Computed values

With transition-state theory on HSE06-D3(BJ)//r²SCAN+rVV10 with a CCSD(T) cluster correction, we obtain for the reaction H* + H* → H2(g) (recombinative desorption) at the two atoms of one dimer (Si-H and Si-H) on H-terminated Si(001)-(2×1) under +1.5% in-plane strain (2.44 nm² cell) (remark: r2SCAN+rVV10 missed its lab check on barriers) a log10 of the rate constant of crossing the barrier in s⁻¹ (400 °C) of -7.6, a log10 of the rate constant of crossing the barrier in s⁻¹ (600 °C) of -2.8, a log10 of the rate constant of crossing the barrier in s⁻¹ (800 °C) of 0.3 and a log10 of the rate constant of crossing the barrier in s⁻¹ (1000 °C) of 2.4.